Computed values

With r²SCAN, we obtain for an O atom (bonded to 2 In, 1 Ga and 1 Zn; 2.95 Å from the defect) at an O vacancy holding one H (charge +1; as H on metal; the missing O was bonded to 1 In, 1 Ga and 1 Zn; nearest metals Ga at 1.7 Å, Zn at 2.1 Å, In at 2.3 Å, Zn at 2.8 Å and Zn at 3.0 Å) in amorphous InGaZnO4 (remark: such values missed their lab check; a learned potential made the glass) a quadrupole coupling C_Q of ¹⁷O of 3.40 MHz and a field-gradient asymmetry η of 0.88.